First-principles data

crystal & space group & functional & result \\
\hline
SrYCuS3 & Cmcm & r2SCAN & minimum Cu–S interatomic distance 2.32 Å; minimum Y–S interatomic distance 2.74 Å; minimum Sr–S interatomic distance 2.99 Å \\
Au$_{7}$Sb$_{3}$ & Immm & r2SCAN & ratio of absorption cross-section to particle volume for a small sphere suspended in water at wavelengths of 400 to 700 nm 10 μm²/μm³; ratio of absorption cross-section to particle volume for a small sphere suspended in water at wavelengths of 700 to 1350 nm 1.9 μm²/μm³ \\
YRhCu4 & F-43m & r2SCAN & n(Y 4d) per atom summed over filled states 2.3; occupied Y 4d band center relative to the Fermi level -2.87 eV; n(Rh 4d) per atom summed over filled states 8.6; occupied Rh 4d band center relative to the Fermi level -1.72 eV; n(Cu 3d) per atom summed over filled states 9.7; occupied Cu 3d band center relative to the Fermi level -3.20 eV \\
In$_{6}$GaBi$_{2}$ & Amm2 & r2SCAN+rVV10 & avg. Bader charge (In) 0.16 e; avg. Bader charge (Ga) -0.31 e; avg. Bader charge (Bi) -0.34 e \\
LaPtGa & P$\bar{6}$m2 & r2SCAN & minimum Pt–Ga interatomic distance 2.56 Å; minimum La–Pt interatomic distance 3.26 Å \\
BaZnOSe & Cmcm & r2SCAN with spin–orbit coupling & VB spin splitting 0.00 meV; valence-band linear Rashba/Dresselhaus spin-splitting coefficient 0.00 eV Å; CB spin splitting 0.00 meV; linear spin-splitting coefficient of the conduction band 0.00 eV Å \\
Zr$_{3}$Zn$_{3}$C & Fd$\bar{3}$m & r2SCAN & mean atomic volume 16.1 Å³ per atom \\
Sc2InSn & P4/mmm & r2SCAN & magnitude of the spin contribution to the scandium magnetic moment in the presence of SOC 0.50 μ_B \\